First-principles data

crystal, symmetry, method, unit-cell parameter a [Å], cell length b [Å], unit-cell parameter c [Å]
Si5CGe4, "Cm, #8", GGA-PBEsol, 6.453, 18.83, 3.728